First-principles data

Compound, System, Theory, Remark, "Electronic energy of the transition state relative to the separated reactants (2 Ge-O bonds form, Ge-Ge breaks and O-O breaks) [kJ/mol]"
wet-chemical oxidation of the Ge–Ge bond in the germanium model Ge(GeH3)3-GeH3 with aqueous H2O2 as the oxidant, "extra explicit H2O: 3, etchant: 1 mol/L, mechanism: one-step oxidation", ωB97M-V/SMD//B3LYP-D4, this method missed its lab check, 116.3